Computed values

[transition-state theory on r2SCAN+rVV10] a-SiO₂ with a surface OH coverage of 4.1 per nm², reaction O-H* + Si(OH)(OtBu)3 → O-Si(OH)(OtBu)2* + tBuOH (Si(OH)(OtBu)3 = tris(tert-butoxy)(hydroxy)silane), 1.45 nm² supercell, gas pressure 10 Pa (remark: this method missed its lab check on sticking probabilities; one patch of a glass that a learned potential made; the slab has a lower form; with estimated vibrations): log10 of the net rate per site in s⁻¹, ignoring competing reactions (150 °C) = -4.8, log10 of the net rate per site in s⁻¹, ignoring competing reactions (250 °C) = -3.4, log10 of the net rate per site in s⁻¹, ignoring competing reactions (350 °C) = -3.5, log10 of the net rate per site in s⁻¹, ignoring competing reactions (450 °C) = -3.7
[transition-state theory on HSE06-D3(BJ)//r2SCAN+rVV10] non-crystalline Si₃N₄ with 4.3 surface NH₂ and 4.3 surface NH per square nanometer, reaction NH2* + PhSH → SPh* + NH3 (PhSH = benzenethiol), 1.16 nm² supercell, gas pressure 10 Pa (remark: r2SCAN+rVV10 missed its lab check on sticking probabilities; a lower path may exist; its edge-sharing tetrahedra may be unusually reactive; one patch of a glass that a learned potential made; the slab has a lower form): log10 of the net rate per site in s⁻¹, ignoring competing reactions (150 °C) = -3.2, log10 of the net rate per site in s⁻¹, ignoring competing reactions (250 °C) = -2.8, log10 of the net rate per site in s⁻¹, ignoring competing reactions (350 °C) = -2.5, log10 of the net rate per site in s⁻¹, ignoring competing reactions (450 °C) = -2.3